Calculations on an H atom (of a hydroxyl; nearest O at 0.982 and 1.71 Å; its O has Ga at 1.85 Å (which has 4 O), Ga at 1.99 Å (5 O)) at interstitial H (charge +1; as a hydroxyl; nearest metals Ga at 2.3 Å, Zn at 2.5 Å, Zn at 2.6 Å, Ga at 2.6 Å and Zn at 2.8 Å) in melt-quenched amorphous InGaZnO4 (quench rate 270 K/ps) with r2SCAN (remark: such values missed their lab check, which had only other elements; a learned potential made the glass; includes a lasting rearrangement of the glass) yield a C_Q(²H) of 0.233 MHz and a quadrupole asymmetry parameter η of 0.12.

Calculations on an H atom (neighbours Ga at 1.64 Å (which has 4 O), Ga at 1.85 Å (4 O); nearest O at 2.54 and 2.62 Å) at an O vacancy holding one H (charge +1; as H on metal; the missing O was bonded to 3 Ga; nearest metals Ga at 1.8 Å, Ga at 1.8 Å, Ga at 2.6 Å, Ga at 3.1 Å and Ga at 3.4 Å) in Ga2O3 with an amorphous structure with HSE06 on r2SCAN geometries (remark: such values missed their lab check, which had only other elements; a learned potential made the glass) yield a C_Q(²H) of 0.084 MHz and a quadrupole asymmetry parameter η of 0.17.

Calculations on an H atom (neighbours In at 1.80 Å (which has 4 O), In at 2.05 Å (5 O); nearest O at 2.53 and 2.84 Å) at interstitial H (charge -1; as H on metal; nearest metals In at 1.8 Å, In at 2.0 Å, Zn at 3.0 Å, Zn at 3.0 Å and Zn at 3.2 Å) in non-crystalline In–Ga–Zn oxide with [In]:[Ga]:[Zn] = 1:1:4 with HSE06 on r2SCAN geometries (remark: such values missed their lab check, which had only other elements; a learned potential made the glass; usually not the lowest form at this charge; includes a lasting rearrangement of the glass) yield a C_Q(²H) of 0.073 MHz and a quadrupole asymmetry parameter η of 0.06.

With r2SCAN, we obtain for an H atom (of a hydroxyl; nearest O at 1.005 and 1.65 Å; its O has Ga at 1.86 Å (which has 4 O), Zn at 1.91 Å (4 O)) at interstitial H (charge +1; as a hydroxyl; nearest metals Zn at 2.4 Å, Ga at 2.5 Å, Zn at 2.6 Å, Zn at 2.8 Å and Zn at 2.9 Å) in non-crystalline In–Ga–Zn oxide with [In]:[Ga]:[Zn] = 1:3:6 (remark: such values missed their lab check, which had only other elements; a learned potential made the glass) a C_Q(²H) of 0.181 MHz and a quadrupole asymmetry parameter η of 0.11.

Calculations on an H atom (of a hydroxyl; nearest O at 0.981 and 1.78 Å; its O has In at 2.07 Å (which has 4 O), In at 2.18 Å (5 O)) at interstitial H (charge +1; as a hydroxyl; nearest metals In at 2.6 Å, In at 2.7 Å, Ga at 2.8 Å, In at 2.8 Å and Ga at 2.9 Å) in amorphous In-Ga mixed oxide with a molar In-to-Ga ratio of 1:1 with LAK on r2SCAN geometries (remark: such values missed their lab check, which had only other elements; a learned potential made the glass) yield a C_Q(²H) of 0.239 MHz and a quadrupole asymmetry parameter η of 0.07.

Calculations on an H atom (of a hydroxyl; nearest O at 0.993 and 1.77 Å; its O has Ga at 2.00 Å (which has 6 O), In at 2.18 Å (6 O), In at 2.51 Å (6 O)) at interstitial H (charge +1; as a hydroxyl; nearest metals Ga at 2.4 Å, In at 2.6 Å, In at 2.6 Å, In at 2.9 Å and Ga at 3.2 Å) in non-crystalline In–Ga–Zn oxide with [In]:[Ga]:[Zn] = 4:1:1 with r2SCAN (remark: such values missed their lab check, which had only other elements; a learned potential made the glass) yield a C_Q(²H) of 0.210 MHz and a quadrupole asymmetry parameter η of 0.04.

Calculations on an H atom (neighbours Ga at 1.65 Å (which has 3 O), Ga at 1.85 Å (3 O); nearest O at 2.70 and 2.74 Å) at an O vacancy holding one H (charge +1; as H on metal; the missing O was bonded to 3 Ga; nearest metals Ga at 1.7 Å, Ga at 2.0 Å, Ga at 2.2 Å, Ga at 3.5 Å and Ga at 3.5 Å) in amorphous In-Ga-Zn oxide (In:Ga:Zn = 1:3:2) with HSE06 on r2SCAN geometries (remark: such values missed their lab check, which had only other elements; a learned potential made the glass) yield a C_Q(²H) of 0.063 MHz and a quadrupole asymmetry parameter η of 0.43.

Calculations on an H atom (neighbours In at 1.79 Å (which has 5 O), Zn at 1.95 Å (4 O); nearest O at 2.47 and 2.50 Å) at interstitial H (charge -1; as H on metal; nearest metals In at 1.8 Å, Zn at 2.0 Å, In at 2.8 Å, In at 2.9 Å and Ga at 2.9 Å) in non-crystalline In–Ga–Zn oxide with [In]:[Ga]:[Zn] = 2:1:1 with LAK on r2SCAN geometries (remark: such values missed their lab check, which had only other elements; a learned potential made the glass; usually not the lowest form at this charge) yield a C_Q(²H) of 0.066 MHz and a quadrupole asymmetry parameter η of 0.12.

Calculations on an H atom (of a hydroxyl; nearest O at 1.019 and 1.58 Å; its O has Ga at 1.87 Å (which has 4 O), In at 2.07 Å (6 O)) at interstitial H (charge +1; as a hydroxyl; nearest metals Ga at 2.4 Å, In at 2.6 Å, In at 2.9 Å, In at 2.9 Å and In at 3.1 Å) in non-crystalline In–Ga–Zn oxide with [In]:[Ga]:[Zn] = 3:2:1 with HSE06 on r2SCAN geometries (remark: such values missed their lab check, which had only other elements; a learned potential made the glass; includes a lasting rearrangement of the glass) yield a C_Q(²H) of 0.152 MHz and a quadrupole asymmetry parameter η of 0.12.

With r2SCAN, we obtain for an H atom (neighbours Zn at 1.91 Å (which has 3 O), In at 1.94 Å (5 O); nearest O at 2.63 and 2.66 Å) at an O vacancy holding one H (charge +1; as H on metal; the missing O was bonded to 3 In and 1 Zn; nearest metals Zn at 2.0 Å, In at 2.2 Å, In at 2.5 Å, In at 2.5 Å and In at 3.6 Å) in amorphous In-Ga-Zn oxide (In:Ga:Zn = 3:1:2) (remark: such values missed their lab check, which had only other elements; a learned potential made the glass) a C_Q(²H) of 0.040 MHz and a quadrupole asymmetry parameter η of 0.12.

Calculations on an H atom (neighbours Ga at 1.61 Å (which has 5 O); nearest O at 2.51 and 2.71 Å) at interstitial H (charge -1; as H on metal; nearest metals Ga at 1.6 Å, Ga at 2.6 Å, Ga at 3.1 Å, Ga at 3.2 Å and Ga at 3.3 Å) in amorphous In-Ga mixed oxide with a molar In-to-Ga ratio of 1:5 with LAK on r2SCAN geometries (remark: such values missed their lab check, which had only other elements; a learned potential made the glass; usually not the lowest form at this charge) yield a C_Q(²H) of 0.063 MHz and a quadrupole asymmetry parameter η of 0.07.

Calculations on an H atom (of a hydroxyl; nearest O at 0.984 and 2.04 Å; its O has In at 2.18 Å (which has 6 O), In at 2.23 Å (5 O), In at 2.36 Å (6 O)) at interstitial H (charge +1; as a hydroxyl; nearest metals In at 2.5 Å, In at 2.6 Å, In at 2.9 Å, In at 3.1 Å and In at 3.3 Å) in amorphous In2O3 with LAK on r2SCAN geometries (remark: such values missed their lab check, which had only other elements; a learned potential made the glass; the structure isn't a minimum in HSE06) yield a C_Q(²H) of 0.243 MHz and a quadrupole asymmetry parameter η of 0.09.

With LAK on r2SCAN geometries, we obtain for an H atom (of a hydroxyl; nearest O at 1.001 and 1.71 Å; its O has Ga at 1.88 Å (which has 4 O), Zn at 2.07 Å (5 O), Zn at 2.27 Å (5 O)) at interstitial H (charge +1; as a hydroxyl; nearest metals Ga at 2.2 Å, Zn at 2.4 Å, Zn at 2.5 Å, Zn at 2.6 Å and Ga at 2.7 Å) in amorphous Ga-Zn mixed oxide with a molar Ga-to-Zn ratio of 1:1 (remark: such values missed their lab check, which had only other elements; a learned potential made the glass) a C_Q(²H) of 0.188 MHz and a quadrupole asymmetry parameter η of 0.11.

Calculations on an H atom (neighbours Ga at 1.55 Å (which has 3 O); nearest O at 2.65 and 2.65 Å) at an O vacancy holding one H (charge +1; as H on metal; the missing O was bonded to 2 Ga and 1 Zn; nearest metals Ga at 1.7 Å, Zn at 2.9 Å, Ga at 3.0 Å, Zn at 3.4 Å and Zn at 3.4 Å) in amorphous Ga-Zn mixed oxide with a molar Ga-to-Zn ratio of 1:2 with HSE06 on r2SCAN geometries (remark: such values missed their lab check, which had only other elements; a learned potential made the glass) yield a C_Q(²H) of 0.076 MHz and a quadrupole asymmetry parameter η of 0.01.

With HSE06 on r2SCAN geometries, we obtain for an H atom (neighbours Zn at 1.67 Å (which has 3 O), Zn at 1.77 Å (4 O); nearest O at 2.50 and 2.71 Å) at interstitial H (charge -1; as H on metal; nearest metals Zn at 1.7 Å, Zn at 1.8 Å, In at 2.6 Å, In at 2.9 Å and Ga at 3.0 Å) in amorphous In-Ga-Zn oxide (In:Ga:Zn = 5:1:6) (remark: such values missed their lab check, which had only other elements; a learned potential made the glass; usually not the lowest form at this charge) a C_Q(²H) of 0.049 MHz and a quadrupole asymmetry parameter η of 0.62.

With HSE06 on r2SCAN geometries, we obtain for an H atom (neighbours Ga at 1.55 Å (which has 3 O), Zn at 1.97 Å (4 O); nearest O at 2.44 and 2.79 Å) at an O vacancy holding one H (charge -1; as H on metal; the missing O was bonded to 2 Ga and 1 Zn; nearest metals Ga at 1.6 Å, Zn at 2.0 Å, In at 3.0 Å, Zn at 3.2 Å and Zn at 3.4 Å) in non-crystalline In–Ga–Zn oxide with [In]:[Ga]:[Zn] = 1:1:2 (remark: such values missed their lab check, which had only other elements; a learned potential made the glass; it may ionize in a larger cell; metals trap two of the electrons, and in HSE06 such forms are almost never as stable as charge +1; includes a lasting rearrangement of the glass) a C_Q(²H) of 0.080 MHz and a quadrupole asymmetry parameter η of 0.11.

With r2SCAN, we obtain for an H atom (neighbours Zn at 1.68 Å (which has 4 O), Zn at 1.76 Å (4 O), Zn at 1.94 Å (4 O); nearest O at 2.44 and 2.50 Å) at interstitial H (charge -1; as H on metal; nearest metals Zn at 1.7 Å, Zn at 1.8 Å, Zn at 1.9 Å, In at 3.3 Å and In at 3.3 Å) in non-crystalline In–Ga–Zn oxide with [In]:[Ga]:[Zn] = 5:1:3 (remark: such values missed their lab check, which had only other elements; a learned potential made the glass; usually not the lowest form at this charge) a C_Q(²H) of -0.036 MHz and a quadrupole asymmetry parameter η of 0.64.

With r2SCAN, we obtain for an H atom (of a hydroxyl; nearest O at 0.966 and 2.33 Å; its O has Ga at 1.85 Å (which has 4 O), Zn at 2.01 Å (5 O)) at interstitial H (charge +1; as a hydroxyl; nearest metals Ga at 2.5 Å, Zn at 2.6 Å, Ga at 2.8 Å, Ga at 3.4 Å and Zn at 3.5 Å) in amorphous Ga-Zn mixed oxide with a molar Ga-to-Zn ratio of 5:1 (remark: such values missed their lab check, which had only other elements; a learned potential made the glass; includes a lasting rearrangement of the glass) a C_Q(²H) of 0.294 MHz and a quadrupole asymmetry parameter η of 0.07.